At the r2SCAN+rVV10 level, InZn in P63/mmc shows a volume per atom of 20.7 A^3/atom.